We ran PBEsol on the band of the O-H stretch of OH bonded to two Al (the highest in wavenumber of 3 such; one mode per cell) on amorphous Al₂O₃ surface with 7.2 OH groups per nm² (lateral cell size 1.1 nm²) (remark: not checked against measurements; one small patch, and a learned potential made the glass; rough, from few k-points) and found that its sum of the two in-plane components of the infrared intensity per cell is 26 km/mol.
When the surface reaction HCOOH(ads) + O(ads) → HCOO(ads) + OH(ads) on Ru(10-15) is calculated with rev-vdW-DF2 (remark: the barrier may be too low, as DFT didn't follow the whole path), the stretched O-H bond length in the TS geometry (bond breaking) is 1.15 Å, the d(H–O) at the transition state for the incipient bond is 1.28 Å, the abs(ν_imag) at the TS, rigid slab is 406 cm⁻¹, the net Bader charge of the adsorbate at the transition state is -1.00 e and the ZPE difference between transition state and initial state is -0.08 eV.
We ran ωB97X-D3(BJ) on gaseous MoCp (name: (cyclopentadienyl)molybdenum) and found that its stockholder (Hirshfeld) charge on Mo is 0.26 e, its Hirshfeld charge of the cyclopentadienyl ligand is -0.26 e, its Hirshfeld atomic spin population of molybdenum is 4.59 and its Hirshfeld spin density on the cyclopentadienyl ligand is 0.40.
We ran r²SCAN+rVV10 on the reaction O-SiH3* + H2O → O-SiH2(OH)* + H2 (co-reactant's ligand exchange; following O-H* + SiH3(NiPr2) → O-SiH3* + HNiPr2; the grafted Si is bonded to one O of the surface) on amorphous SiO₂ with a surface OH concentration of 4.1 per nm² (1.45 nm² slab cell) (remark: one patch of a glass that a learned potential made) and found that its lower limit of the transition-state imaginary frequency is 918 cm⁻¹.